* tetragonal HfZr₄Cu (No. 123): HSE06 mean atomic volume 21.3 Å³ per atom